Computed values

hydroxylated α-cristobalite SiO2(101) (single silanols, 4.9 OH/nm²), band of the twist of CH2 bonded to C and O (mixed with the rock of CH3 bonded to C; 3 modes per cell) at the reacting site after the step O-H* + Hf(OEt)4 → O-Hf(OEt)3* + EtOH, slab model with a cell area of 1.6 nm² by rev-vdW-DF2 (remark: not checked against measurements; the product may have lower forms) => infrared band strength per cell for out-of-plane polarisation 0.4 km/mol
otherwise H-covered Si(111), band of the bend of SiH bonded to three Si (2 modes per cell) at the reacting site after the step GeH4(g) → GeH3* + H* (at two neighbouring top atoms (bare Si and bare Si)), 1.2 nm² cell by r²SCAN+rVV10 (remark: not checked against measurements; the product may have lower forms) => infrared band strength per cell for out-of-plane polarisation 0.1 km/mol